Formula	Space group	Case	Method	Remark	Result
MgNi(10-10) slab	P63/mmc, no. 194	4.3 Å thick film	DFT-r2SCAN	-	density of states within about 0.2 eV of the Fermi level 0.720 states/eV per atom
2H-TaSe2	P63/mmc	-	BEEF-vdW	-	density of states within about 0.4 eV of the Fermi level 0.662 states/eV per atom
MgFeAlO4	Imma	-	DFT-HSE06	-	calculated widest gap near the Fermi level 4.132 eV; calculated gap between filled and empty levels 4.132 eV; largest spin moment on one atom 4.162 μB
YHSe2	-	neutral selenium vacancy (V_Se) (3-fold site) in a sheet, calculated in a cell of 32 atoms	DFT-HSE06	doubtful	electron affinity 3.93 eV